Computed values

With GGA-PBEsol, we obtain for FeBC (10-10) (P63mc) (thickness t = 4.7 Å) (remark: doubtful: it includes the strain energy of another functional's geometry) a γ_surf of 2.42 J/m^2.
With GGA-PBE, we obtain for anatase-type zirconia (110) (thickness t = 4.3 Å) a γ_surf of 1.63 J/m^2. In the lab, ZrO2 (amorphous) shows a mean surface energy of 0.7 J/m² (surface enthalpy, derived from calorimetric data).
Calculations on MoGeSi (110) (I4mm) (thickness t = 9.3 Å) with WC (remark: doubtful: it includes the strain energy of another functional's geometry) yield a γ_surf of 2.12 J/m^2.
With GGA-PBE, we obtain for PtTiSi2 (100) (Pmn21) (thickness t = 7.1 Å) a γ_surf of 1.28 J/m^2.
With GGA-PBE, we obtain for AlGaNAs (11-20) (P3m1) (thickness t = 5.4 Å) (remark: doubtful: it includes the strain energy of another functional's geometry) a γ_surf of 0.34 J/m^2.
Calculations on the (0001) surface of Li2AgP (P63/mmc) (7.6 Å film) with PET-OMat-S (machine-learned potential) yield a γ_surf of 0.44 J/m^2.
With PET-OMAD-S (machine-learned potential), we obtain for the (0001) surface of NbMo2 (P-3m1) (14.0 Å film) a γ_surf of 3.22 J/m^2.
Calculations on ordered Ta0.25Nb0.75N (11-20) (P-6m2) (thickness t = 4.4 Å) with SevenNet-0 (machine-learned potential) yield a γ_surf of 1.56 J/m^2.
Calculations on NbZr2HfN4 (11-20) (P-6m2) (thickness t = 4.6 Å) with GGA-PBE (remark: doubtful: it includes the strain energy of another functional's geometry) yield a γ_surf of 2.55 J/m^2.
With PET-OMAD-S (machine-learned potential), we obtain for ε-InAu3 (100) (thickness t = 7.1 Å) a γ_surf of 0.80 J/m^2.
With r²SCAN, we obtain for the (311) surface of CaCl2 (Fm-3m) (10.0 Å film) (remark: doubtful: it includes the strain energy of another functional's geometry) a γ_surf of 0.26 J/m^2.
With r²SCAN, we obtain for the (11-20) surface of PbSbAsO6 (P312) (7.8 Å film) (remark: doubtful: it includes the strain energy of another functional's geometry) a γ_surf of 1.00 J/m^2.
With GGA-PBEsol, we obtain for the (110) surface of GdC2 (I4/mmm) (10.4 Å film) (remark: not the ground state) a γ_surf of 0.75 J/m^2.
With GGA-PBE, we obtain for the (11-20) face of AgAlS2 (silver aluminum sulfide) (P3m1) (thickness t = 15.7 Å) (remark: doubtful: it includes the strain energy of another functional's geometry) a γ_surf of 0.31 J/m^2.
With RPBE, we obtain for the (11-20) surface of TaP (P-6m2) (9.9 Å film) (remark: doubtful: it includes the strain energy of another functional's geometry) a γ_surf of 2.43 J/m^2.
Calculations on TiZr2N3 (10-10) (P-3m1) (thickness t = 5.5 Å) with GGA-PBEsol yield a γ_surf of 2.87 J/m^2.
Calculations on CuAu2Pt3 (100) (C2/m) (thickness t = 12.7 Å) with GGA-PBEsol yield a γ_surf of 1.88 J/m^2.
With LDA, we obtain for NiCo2Si6 (11-20) (P-3m1) (thickness t = 5.6 Å) (remark: doubtful: it includes the strain energy of another functional's geometry) a γ_surf of 2.02 J/m^2.
Calculations on the (100) surface of W2Mo3 (C2/m) (6.5 Å film) with WC (remark: doubtful: it includes the strain energy of another functional's geometry) yield a γ_surf of 3.45 J/m^2.
With MACE-MPA-0+D3(BJ) (machine-learned potential), we obtain for ordered ScIn0.5Ga0.5O3 (10-10) (P-3m1) (thickness t = 5.8 Å) a γ_surf of 1.18 J/m^2.
With r²SCAN, we obtain for cubic gallium arsenide (110) (thickness t = 12.1 Å) a γ_surf of 0.72 J/m^2. When it is measured, the surface energy is 0.86 J/m² (zinc-blende, (110) face).
With PBE+D4, we obtain for the (110) surface of CuSe (F-43m) (5.7 Å film) a γ_surf of 0.75 J/m^2.
With GGA-PBEsol, we obtain for the (110) face of argutite (germanium dioxide) (thickness t = 12.5 Å) a γ_surf of 1.02 J/m^2.
Calculations on AlGaS3 (010) (Cm) (thickness t = 3.6 Å) with GGA-PBEsol yield a γ_surf of 0.44 J/m^2.